DFT results

## In4AlNSb4 [R3m, no. 160]
LAK results
electronic DOS in a window of about ±0.2 eV centered on the Fermi energy: 0.138 states/eV per atom